First-principles data

Task: estimate the r2SCAN meta-GGA result for NaGeTaO₅ (C2/c, no. 15).
Answer: electrons per atom (filled shells, O 2p) 5.0 and band centre from the valence band top (filled shells, O 2p) -2.03 eV